Q: What does HSE06 hybrid DFT give for a near-interface Si_C defect in SiO2/4H-SiC(1-100) (distance to interface 1: 0.7 Å, within 4H-SiC, site coordination: 4 Si) (remark: one site in one model; includes a wider rearrangement of the stack; a charge may be bound only by the small cell; this method missed its lab check)?
A: The ε(+1/0) − E_VBM, 4H-SiC is 0.69 eV, the (+1/0) level below EC of 4H-SiC is 2.44 eV, the E(+1/0) − EV, with EV of amorphous SiO2 is 2.84 eV and the EC − Et (+1/0, a-SiO2) is 4.63 eV.